First-principles data

| Crystal | Symmetry | Functional | Remark | Result |
|---|---|---|---|---|
| Ca23InPaW7O48 | P-1 | r2SCANh | - | calculated Eg 4.03 eV |
| Zn2SeS | I-42d | DFT (r2SCAN) | - | incompressibility 71 GPa |
| intermetallic HfAu2 | I4/mmm | DFT (r2SCAN) | the magnetic order is undecided | maximum on-site magnetic moment 0.09 μ_B; saturation magnetization 0.04 T; magnitude of the spin polarisation of the Fermi-level density of states 27 %; ferromagnetic stabilization energy relative to the lowest competing magnetic order 4 meV per magnetic atom |
| SiPN3 | Cc | DFT (r2SCAN) | - | crystallographic density Dx 2.99 g/cm³; formation energy ΔEcp relative to the most competing phases 8 meV per atom; cohesive energy per atom 5.30 eV atom⁻¹ |